{"formula": "cubic TlAgZrMg", "sg": "#216", "xc": "GGA-PBEsol", "density of states at the Fermi level [states/eV per atom]": 0.391, "average Fermi velocity [10⁵ m/s]": 4.501}
{"formula": "tetragonal Pb2Ru2Gd", "sg": "#139", "xc": "GGA-PBEsol", "magnetic moment [μ_B/atom]": 1.40}